Si0.5Ge0.5(100)-(2×1), with one H on each dimer atom, band of the antisymmetric Mo-O stretch of O bonded to Mo (one mode per cell) at the reacting site after the step Si-H* + MoO2Cl2 → Si-MoO2Cl* + HCl, 1.2 nm² cell
functional: DFT-PBEsol
remark: one random arrangement of the alloy; the product may have lower forms
average length of the bonds undergoing the stretching vibration: 1.691 Å

water-induced Ga–P bond scission in aqueous Ga(OH)₂(H₂O)-PH₂ (a molecular model of GaP), +6 explicit H2O, pure H2O, hydrolysis
functional: r2SCAN-D4/SMD//B3LYP-D4
remark: this method missed its lab check; includes the metal's uptake of water; the metal may hold too few waters
relative Gibbs energy of the pre-reactive complex (25 °C, separated reactants as zero): -23.2 kJ mol⁻¹
Gibbs energy of the first transition state relative to the separated reactants (2 H transfers, 25 °C): 28.2 kJ/mol
Gibbs free energy of the intermediate (bond intact, no new ligand other than water on the metal) relative to the separated reactants at 25 °C: 8.2 kJ mol⁻¹
Gibbs free energy change from the separated reactants to the product complex at 25 °C: -25.5 kJ mol⁻¹

silicon-doped wurtzite ZnO (4.17% of the cation sites) with 4.17% compensating cation vacancies, fully relaxed Zn₄₄Si₂O₄₈ supercell, one special quasi-random structure
functional: DFT-HSE06
remark: not checked against measurements
static dielectric constant perpendicular to c at fixed strain: 8.32
ε∥(0) for E ∥ c at fixed strain: 9.61

NbP₂ (space group #12)
functional: rev-vdW-DF2
cell volume per atom: 16.0 A^3/atom

amorphous SiO2 with 4.1 OH per nm², SiH3Cl adsorbed, 1.45 nm² cell
functional: rev-vdW-DF2//r2SCAN+rVV10
remark: not checked against measurements; one patch of a glass that a learned potential made; the slab has a lower form
adsorption energy of the intact molecule, negative when bound: -0.52 eV

isolated neutral Na–Pb diatomic system, lowest potential curve found, separated-atom asymptote set to zero
functional: scalar-relativistic CCSD(T)
remark: not checked against measurements
pair interaction energy at an interatomic distance of 0.35 Å: 3747.7 eV
pair interaction energy at an interatomic distance of 0.4 Å: 2631.2 eV
pair interaction energy at an interatomic distance of 0.45 Å: 1890.3 eV
pair interaction energy at an interatomic distance of 0.5 Å: 1379.5 eV
pair interaction energy at an interatomic distance of 0.6 Å: 771.1 eV
pair interaction energy at an interatomic distance of 0.7 Å: 460.0 eV

bare W(110), reaction [C4H9N]H* + Hf(NMe2)4 → [C4H9N]Hf(NMe2)3* + HNMe2 (Hf(NMe2)4 = tetrakis(dimethylamido)hafnium) at a full inhibitor layer of butylamine (bound by BuNH2 → C4H10N* + ½ H2; 6.1 per nm²), less one molecule per cell,, 1.48 nm² cell
functional: r2SCAN+rVV10
remark: not checked against measurements; from a constrained structure, not a true saddle
transition-state energy relative to the separated reactants: 6.33 eV
activation barrier from the adsorbed state: 6.97 eV

isolated neutral Mg–Tc diatomic system, lowest potential curve found, separated-atom asymptote set to zero
functional: scalar-relativistic MP2
remark: not checked against measurements
pair interaction energy at an interatomic distance of 0.25 Å: 5887.5 eV
pair interaction energy at an interatomic distance of 0.3 Å: 3836.1 eV
pair interaction energy at an interatomic distance of 0.35 Å: 2639.7 eV
pair interaction energy at an interatomic distance of 0.4 Å: 1897.4 eV
pair interaction energy at an interatomic distance of 0.45 Å: 1390.2 eV
pair interaction energy at an interatomic distance of 0.5 Å: 1016.2 eV

CH₃O-covered Al-terminated θ-CuAl₂(001), A = 1.46 nm²
functional: rev-vdW-DF2
remark: lies above a mixture of thinner and denser layers in rev-vdW-DF2
Φ at 4.1 adsorbates per nm²: 2.58 eV
layer-averaged Bader charge of the adsorbates at a surface density of 4.1 nm⁻²: -0.98 e
Φ at 6.8 adsorbates per nm²: 2.15 eV
layer-averaged Bader charge of the adsorbates at a surface density of 6.8 nm⁻²: -0.96 e

Ru(0001) slab with an ordered (2×2) overlayer of O adatoms in threefold hcp positions (¼ monolayer), surface O atom (bonded to 3 Ru, and to Mo of the adsorbate; 0.1 Å above the adsorbate-free surface's top heavy atom) beside intact adsorbed MoF6, adsorbed at an areal density of 0.99/nm²
functional: RPBE ΔSCF on r2SCAN+rVV10 geometries
remark: its lab check passed, but had no case like this; partly dissociated, with a bond stretched by over 18%
O 1s BE (vs. EF, one-point calibration to experiment): 530.65 eV

indium zinc oxide (amorphous, 5 In per 1 Zn), In atom (bonded to 5 O; 2.26 Å from the defect) at an O vacancy holding one H (charge +1; as H on metal; the missing O was bonded to 4 In; nearest metals In at 2.2 Å, In at 2.3 Å, In at 2.5 Å, In at 2.7 Å and Zn at 2.9 Å)
functional: DFT-r2SCAN
remark: not checked against measurements; a learned potential made the glass; without the cell's charged background, about 0.2 eV higher per unit of positive charge; with the core hole its sign may differ
initial-state indium 1s core-electron binding energy minus its mean value in the film without defects: 0.09 eV
initial-state contribution to the In 1s binding energy shift, referenced to the same atom with no defect present: -0.03 eV

gas-phase reaction Hf(CH3O)(MeCp)2(CH3) + Si(NH2)4 → Hf(NHSi(NH2)3)(CH3O)(MeCp)2 + CH4, second reactant: a molecular model of an amino group; surface modeled: silicon nitride
functional: transition-state theory with Eckart tunneling on ωB97M-V//ωB97X-D3(BJ)
remark: not checked against measurements
base-10 logarithm of the high-pressure-limit probability of reaction per collision at 100 °C: -17.2
base-10 logarithm of the high-pressure-limit probability of reaction per collision at 200 °C: -15.1
base-10 logarithm of the high-pressure-limit probability of reaction per collision at 300 °C: -13.7
base-10 logarithm of the high-pressure-limit probability of reaction per collision at 400 °C: -12.7

gaseous SiCl3(SH), name: trichloro(sulfanyl)silane
functional: ωB97M-V without VV10//ωB97X-D3(BJ)
permanent dipole moment (PDM): 1.02 D

N at the Σ13 (320) symmetric tilt grain boundary about [001] in fcc Cu, Γ = 1/0.69 atoms/nm²
functional: DFT-r2SCAN
remark: not checked against measurements
energy change on moving the solute from an interstitial site in bulk Cu to its most stable site on either fracture surface: -1.21 eV

the reaction Mo(PF3)6(g) + 9 H2(g) + 6 NH3(g) → Mo(s) + 3 N2(g) + 6 PH3(g) + 18 HF(g)
functional: RPBE//rev-vdW-DF2
remark: this method missed its lab check, putting depositions too far uphill
E_elec(products) − E_elec(reactants): 12.76 eV
free energy of reaction, ΔGr, at 200 °C and a partial pressure of 1 bar for each gas: 3.28 eV
free energy of reaction, ΔGr, at 300 °C and a partial pressure of 1 bar for each gas: 1.45 eV
free energy of reaction, ΔGr, at 400 °C and a partial pressure of 1 bar for each gas: -0.36 eV

gas-phase EI fragmentation YCl₃(PH₃) + e⁻ → [YCl₂(PH₃)]⁺ + Cl + 2e⁻
functional: r2SCAN-D4//ωB97X-D3(BJ)
remark: not checked against measurements
thermochemical reaction threshold ΔE(0 K): 11.24 eV